r2SCAN+rVV10//rev-vdW-DF2 gives the reaction MoO2(acac)2(g) + CH3CH2OH(g) → Mo(s) + 5 CH2CHOH(g) + 2 CO(g) (acac: acetylacetonate) (remark: this method missed its lab check, putting depositions too far uphill) an E_elec(products) − E_elec(reactants) of 8.91 eV, a Gibbs free energy change at 200 °C for gaseous reactants and products each at 1 bar of 4.61 eV, a Gibbs free energy change at 300 °C for gaseous reactants and products each at 1 bar of 3.79 eV and a Gibbs free energy change at 400 °C for gaseous reactants and products each at 1 bar of 2.98 eV.
r2SCAN+rVV10 gives a free-standing (011) film of 8 cation layers cut from polar orthorhombic (Pca21) Hf0.5Zr0.5O2 (polar axis c, Hf and Zr in alternate planes, with 3 H2O taken up on each face per 37 Å² cell) (remark: not checked against measurements) an effective CN in cation plane 1, counted from the surface toward which the polarization points of 6.5, an effective CN in cation plane 2, counted from the surface toward which the polarization points of 6.8, an effective CN in cation plane 3, counted from the surface toward which the polarization points of 6.5, an effective CN in cation plane 4, counted from the surface toward which the polarization points of 6.5, an effective CN in cation plane 5, counted from the surface toward which the polarization points of 6.4 and an effective CN in cation plane 6, counted from the surface toward which the polarization points of 6.6.
optB88-vdW//rev-vdW-DF2 predicts that NiSi (2 0 1) in Pnma (outer planes as cut: Si/Ni/Si/Ni at depths of 0.0/0.4/0.5/0.6 Å, axes: 5.2 × 3.4 × 5.6 Å) (remark: not checked against measurements) has a surface energy σ of 2.2 J/m2.
RPBE//rev-vdW-DF2 gives SiBr3N(CH3)2* → N(CH3)2* + SiBr3* on the Si-terminated (10-11) surface of hexagonal MoSi2 (remark: a lower path, on which other bonds change too, may exist) a transition-state level on the energy profile, with the gas-phase reactant as zero of 2.02 eV.
DFT (PBEsol) gives the band of the rock of CH3 bonded to C (the 2nd highest in wavenumber of 3 such; 2 modes per cell) at the reacting site after the step AsH2C(CH3)3(g) → AsHC(CH3)3* + H* (at two bonded surface atoms (bare Al and bare As)) on clean AlAs(110) (lateral cell size 1.4 nm²) (remark: not checked against measurements; the product may have lower forms) an out-of-plane IR intensity per cell of 1.2 km/mol.
ωB97M-V//ωB97X-D3(BJ) predicts that the reactant complex of the gas-phase reaction Si(CH3)3(NHSi(CH3)3) + Si(OH)(CH3)(OSiH3)2 → Si(CH3)(OSiH3)2(OSi(CH3)3) + Si(CH3)3(NH2) (singlet; second reactant: a molecular model of a silanol beside a methyl; surface modeled: a low-k organosilicate) (remark: not checked against measurements) has a relative enthalpy ΔH at 298 K (isolated reactants taken as zero) of -41.1 kJ mol⁻¹.
HSE06 on r2SCAN+rVV10 geometries predicts that ZrO2 with vanadium on 12.5% of its cation sites and charge-compensating vacancies on 3.12% of its cation sites, in the polar orthorhombic Pca2_1 phase (unstressed, one Zr27V4O64 SQS, uniform polarization inversion, SA-type oxygen displacement across the cation planes, Pbcm structure on the path) has a computed energy gap (at the transition state) of 3.0 eV.
CCSD(T)//ωB97X-D3(BJ) predicts that Br⁻ production by DEA to gas-phase TaCl2Br with TaCl2 as the neutral fragment (remark: not checked against measurements; a ground state's spin is unsure) has an Eth (thermochemical, 0 K) of 0.72 eV.
ωB97M-V//ωB97X-D3(BJ) gives gaseous Br (name: bromine atom) (remark: not checked against measurements) an adiabatic ionization potential of 11.71 eV.
ωB97M-V/C-PCM//B3LYP-D4 predicts that the aqueous cleavage of the Si-O bond of SiF3-OH by OH⁻ (3 additional explicit waters, etchant concentration 1 mol/L, associative mechanism, alternative to the lowest-energy path located) (remark: this method missed its lab check) has an activation free energy at 25 °C (largest rise from the reactants or any earlier minimum) of 73.0 kJ mol⁻¹.
r2SCAN+rVV10 + harmonic transition-state theory on rescaled r2SCAN geometries and vibrations gives interstitial Cl diffusion in Al3Ru2 in I4/mmm (direction of highest diffusivity, in the (001) plane, exposed to Cl2 at 1 bar, treated as a dilute solid solution with no compound precipitation) (remark: not checked against measurements; reaching this path from the most stable site may cost more) a log10 permeability in atoms/(m·s) at 100 °C of -62.3, a log10 permeability in atoms/(m·s) at 400 °C of -26.9 and a log10 permeability in atoms/(m·s) at 800 °C of -10.4.
LAK on r2SCAN geometries predicts that an O atom (bonded to 1 In and 2 Ga; 2.85 Å from the defect) at interstitial H (charge -1; as H on metal; nearest metals In at 1.8 Å, Ga at 2.7 Å, In at 2.8 Å, Ga at 2.9 Å and Ga at 3.1 Å) in amorphous In-Ga mixed oxide with a molar In-to-Ga ratio of 1:1 (remark: such values missed their lab check; a learned potential made the glass; usually not the lowest form at this charge) has a C_Q(¹⁷O) of 4.46 MHz.
rev-vdW-DF2 on r2SCAN+rVV10 geometries gives isolated W atom on substrate-free 1H-MoSe2 single layer with two side-by-side through-thickness Se divacancies (remark: not checked against measurements; a trap on the path costs more to leave; leaving the opening costs more) a trans-sheet penetration energy barrier measured from the as-landed position of 0.84 eV.
r2SCAN with semicore states gives an O atom (bonded to 2 In and 2 Zn at 1.95 to 2.48 Å) in amorphous In-Zn oxide (In:Zn = 1:1) (defect-free, quenched sample 3) (remark: such values missed their lab check; a learned potential made the glass) a C_Q(¹⁷O) of 5.69 MHz.
LAK on r2SCAN geometries gives an O atom (of a hydroxyl; neighbours In at 2.17 Å (which has 6 O), In at 2.21 Å (6 O), In at 2.34 Å (6 O); H at 1.007 Å; 1.01 Å from the defect) at interstitial H (charge -1; as a hydroxyl; nearest metals In at 2.4 Å, In at 2.6 Å, In at 2.7 Å, In at 2.8 Å and Ga at 3.1 Å) in amorphous In-Ga mixed oxide with a molar In-to-Ga ratio of 2:1 (remark: such values missed their lab check; a learned potential made the glass; metals trap two of the electrons, and in HSE06 such forms are almost never as stable as charge +1) a C_Q(¹⁷O) of -4.08 MHz and an electric field gradient asymmetry parameter of 0.61.
RPBE predicts that magnesium impurity at the CSL Σ3 (112)[1-10] symmetric tilt boundary in face-centred cubic copper (one solute per 0.63 nm² of boundary area) (remark: the same calculation in r2SCAN missed its lab check) has a segregation energy at the most stable site, relative to a substitutional site in bulk Cu (negative = favorable segregation) of -0.29 eV.
RPBE ΔSCF on r2SCAN+rVV10 geometries gives an Al atom (bonded to 3 I) of gaseous aluminium triiodide (AlI3) (isolated gas-phase molecule) (remark: its lab check passed, but lacked some of these elements; its calibration, in a metal, may not carry over) an Al 2p3/2 core ionization energy (vacuum-level reference, calibrated using one measured peak) of 81.39 eV.
DFT (PBEsol) gives fcc Ca (remark: not checked against measurements) a ρ₀λ product (constant mean free path approximation) of 12.6 ×10⁻¹⁶ Ω m².
ωB97M-V//r2SCAN+rVV10 with a CCSD(T) cluster correction gives the reaction O-Sn(NMe2)3* + OH → O-Sn(NMe2)2(OH)* + NMe2 (ligand's substitution by a radical; following O-H* + Sn(NMe2)4 → O-Sn(NMe2)3* + HNMe2; the grafted Sn is bonded to one O of the surface) on alpha-cristobalite SiO2 (101) surface, single silanol coverage 4.9 /nm² (1.63 nm² slab cell) (remark: not checked against measurements; the saddle may be that of another motion) an energy of the transition state above the separated reactants of -1.64 eV and an energy barrier of the reverse surface reaction, from adsorbed products of 0.16 eV.
ωB97M-V/SMD//B3LYP-D4 predicts that the hydrolysis of the Si–H bond of the silicon cluster model SiH(SiH3)2-H in water (+2 explicit H2O, pure H2O, direct, no adduct) (remark: this method missed its lab check) has an activation free energy at 25 °C (largest rise from the reactants or any earlier minimum) of 145.8 kJ mol⁻¹ and a log10 of the reaction rate per bond in 1/s from the Eyring equation for pure water at 25 °C of -12.8.
optB88-vdW//rev-vdW-DF2 gives Ni(NO)* → Ni* + NO* on the Si-terminated (111) surface of NiSi2 (remark: the same calculation in rev-vdW-DF2 missed its lab check) an intrinsic activation energy of the surface step, from the adsorbed reactant of 0.39 eV.
a collision-limit estimate on r2SCAN-D4//PBE0-D3(BJ) gives the gas-phase reaction AlMe2Cl(PMe3) → AlMe2Cl + PMe3 (remark: not checked against measurements) a log10 of the upper-bound first-order rate constant (s⁻¹) in the high-pressure limit at 200 °C of 6.2, a log10 of the upper-bound first-order rate constant (s⁻¹) in the high-pressure limit at 300 °C of 8.3 and a log10 of the upper-bound first-order rate constant (s⁻¹) in the high-pressure limit at 400 °C of 9.8.
DFT (PBEsol) gives tetragonal (P42/nmc) ZrO2 with Ti on 6.25% of the cation sites (clamped to the polar phase's (111) plane at +1% biaxial strain, in its own lowest orientation, one quasi-random Zr30Ti2O64 cell) (remark: the same calculation in r2SCAN+rVV10 missed its lab check; the tetragonal cell is distorted, and is tetragonal only on average) a mean static relative permittivity at constant strain of 50.6, a static permittivity normal to the film at fixed strain, with its fourfold axis at about 55° to the film's normal of 40.1, a smallest principal static relative permittivity, strain-clamped of 20.1, an intermediate principal clamped static permittivity ε^S of 50.6 and a highest principal static relative permittivity at constant strain of 81.1.
LAK on r2SCAN geometries gives an O atom (of a hydroxyl; neighbours Zn at 2.04 Å (which has 4 O), In at 2.29 Å (6 O), In at 2.45 Å (6 O); H at 0.986 Å; 0.99 Å from the defect) at interstitial H (charge -1; as a hydroxyl; nearest metals Zn at 2.4 Å, Ga at 2.7 Å, In at 2.8 Å, In at 2.9 Å and Zn at 3.3 Å) in amorphous InGaZnO4 (remark: such values missed their lab check; a learned potential made the glass; metals trap two of the electrons, and in HSE06 such forms are almost never as stable as charge +1; includes a lasting rearrangement of the glass; the sign means little, as η is near 1) a C_Q(¹⁷O) of -4.64 MHz and an electric field gradient asymmetry parameter of 0.96.